compound  symmetry  functional  remark  formation energy [eV per atom]
PbZrO4  I41md  r2SCAN+rVV10  doubtful: it includes the strain energy of another functional's geometry  -2.4